DFT results

bare TiN(100) surface, surface Ti atom (bonded to 5 N, and to Cl of the adsorbate; level with the adsorbate-free surface's top heavy atom; one of 3 alike) beside intact adsorbed GaCl3, adsorbed at an areal density of 0.86/nm²
functional: r²SCAN ΔSCF on r²SCAN+rVV10 geometries
remark: its lab check passed, but had no case like this; partly dissociated, with a bond stretched by over 18%; at best metastable, as a reacted form is lower
EB(Ti 2p3/2) − EB(substrate Ti 2p3/2): 0.29 eV
Ti 2p3/2 XPS shift due to initial-state effects, measured from the substrate's own peak: 0.39 eV
Ti 2p3/2 XPS shift due to final-state effects, measured from the substrate's own peak: -0.10 eV

(001)-oriented anatase TiO2 after surface hydroxylation (4.7 × 10¹⁴ terminal OH groups/cm²), surface Ti atom (bonded to 4 O, and to O of the adsorbate; 1.5 Å below the adsorbate-free surface's top heavy atom) beside the adsorbed product of the step OH* + AcOH → OAc* + H2O, adsorbed at an areal density of 0.78/nm²
functional: r²SCAN ΔSCF on r²SCAN+rVV10 geometries
remark: the real surface's full reconstruction is left out; the product may have lower forms; less sure for a transition metal in a compound
EB(Ti 2p3/2) − EB(substrate Ti 2p3/2): -0.18 eV
Ti 2p3/2 XPS shift due to initial-state effects, measured from the substrate's own peak: -0.38 eV
Ti 2p3/2 XPS shift due to final-state effects, measured from the substrate's own peak: 0.20 eV